First-principles data

[DFT-r2SCAN] Pd5La2Ge2 [P4/mmm], point defect V_Pd⁰ (14-fold site), 36-atom cell: density of states within about 0.4 eV of the Fermi level = 0.482 states/eV per atom
[DFT (LDA)] GaIn2P3 [Pmm2], point defect Ge_P (site 4 of 4), 1 in 12 (remark: doubtful): net spin moment of the cell = 0.000 μB, largest spin moment on one atom = 0.000 μB
[DFT-HSE06] BiCu2SbS2F4 [Amm2]: volume = 18.0 Å³/atom
[r2SCAN+D3(BJ)] 1T-HfTe2 [P-3m1], Ta substituting for Hf, 1 in 9: density of states within about 0.4 eV of the Fermi level = 0.282 states/eV per atom